We ran LAK on r2SCAN geometries on an O atom (neighbours Ga at 2.05 Å (which has 5 O), In at 2.16 Å (5 O), In at 2.21 Å (4 O), In at 2.23 Å (5 O); 2.44 Å from the defect) at an O vacancy (charge 0; the missing O was bonded to 2 In and 1 Ga; nearest metals In at 2.4 Å, In at 2.5 Å, Ga at 3.1 Å, Ga at 3.4 Å and In at 3.5 Å) in low-density amorphous InGaZnO4 (5.24 g/cm³) (remark: such values missed their lab check; a learned potential made the glass) and found that its ¹⁷O QCC (C_Q) is 1.13 MHz and its EFG asymmetry parameter η is 0.78.